When the Va$_\text{Al}$–C$_\text{Al}$ complex in alpha-aluminum oxide is calculated with DFT-HSE06 (remark: C_Al–v_Al(-4) may not be converged; C_Al–v_Al(-5) may not be converged), the transition level above valence band (-4/-5) is 6.95 eV and the transition level below conduction band (-4/-5) is 1.16 eV.

We ran r²SCAN+rVV10 with HSE06 band edges on a Pb$_\text{Bi}$ center in B1 Bi1 S4 Sn1 [#4] and found that its transition level above valence band (+1/-1) is 0.20 eV and its transition level below conduction band (+1/-1) is 1.85 eV.